Calculated properties

Be17Ca12O29 (F-43m) by diffusion Monte Carlo on cohesion (with LDA's fixed nodes) => cohesive energy by diffusion Monte Carlo 5.818 eV per atom
RuSnBa3O7 (I4mm) by r2SCAN => shear modulus 66 GPa, Young's modulus 169 GPa